## orthorhombic SnCa2SiTe6 [#62]
r²SCAN results
magnetic moment: 0.00 μB/atom